DFT results

At the derived from displacements and Berry phases for the dielectric response (r2SCAN+U) level, monoclinic Nb2CuO6 shows a lowest polar phonon frequency of 73 cm^-1.
At the derived from displacements and Berry phases for the dielectric response (r2SCAN+U) level, WCrO5 (P4/n) shows a lowest polar phonon frequency of 178 cm^-1.
At the derived from displacements and Berry phases for the dielectric response (r2SCAN) level, ZrGd2O5 (Cmcm) shows a lowest polar phonon frequency of 128 cm^-1.
According to derived from displacements and Berry phases for the dielectric response (r2SCAN+U), Cr2Ti2O7 (P-1) has a lowest polar phonon frequency of 151 cm^-1.
At the derived from displacements and Berry phases for the dielectric response (r2SCAN+U) level, TiCuNa2O4 (C2/c) shows a lowest polar phonon frequency of 125 cm^-1.
According to derived from displacements and Berry phases for the dielectric response (r2SCAN+U), Na14Cu7Ti5Sn2O28 (C2/m) has a lowest polar phonon frequency of 134 cm^-1.
According to derived from displacements and Berry phases for the dielectric response (r2SCAN+U), AlFeF5 (Immm) has a lowest polar phonon frequency of 137 cm^-1.
At the derived from displacements and Berry phases for the dielectric response (r2SCAN+U) level, V2CrAlO8 (P-1) shows a lowest polar phonon frequency of 154 cm^-1.
According to derived from displacements and Berry phases for the dielectric response (r2SCAN+U), Ti3Mn4Ge2O18 (C2/m) has a lowest polar phonon frequency of 144 cm^-1.
At the derived from displacements and Berry phases for the dielectric response (r2SCAN+U) level, NbCrO4 (P2/c) shows a lowest polar phonon frequency of 203 cm^-1.
According to derived from displacements and Berry phases for the dielectric response (r2SCAN+U), CoTiTa2O8 (Cmmm) has a lowest polar phonon frequency of 66 cm^-1.
At the derived from displacements and Berry phases for the dielectric response (r2SCAN) level, NbMnYO6 (Cm) shows a lowest polar phonon frequency of 141 cm^-1.
According to derived from displacements and Berry phases for the dielectric response (r2SCAN), RuTiYO6 (P1) has a lowest polar phonon frequency of 133 cm^-1.
According to derived from displacements and Berry phases for the dielectric response (r2SCAN+U), ScFeF5 (C2/c) has a lowest polar phonon frequency of 92 cm^-1.
According to derived from displacements and Berry phases for the dielectric response (r2SCAN+U), CuCrO4 (Cmcm) has a lowest polar phonon frequency of 103 cm^-1.
According to derived from displacements and Berry phases for the dielectric response (r2SCAN), VTaNiO6 (C2/m) has a lowest polar phonon frequency of 117 cm^-1.